| compound | symmetry | theory | remark | energy of mixing from MgSe and HgSe in the F-43m structure [meV/atom] |
|---|---|---|---|---|
| tetragonal MgHgSe2 (magnesium mercury selenide) | P-4m2 | HSE | doubtful: it includes the strain energy of another functional's geometry | 7.877 |